Simulation summary

With HSE06@PBE, we obtain for BaSr2O3 in P-3m1 (under uniaxial strain of -3% in the [0001] direction, other dimensions fixed) a calculated band gap of 4.24 eV.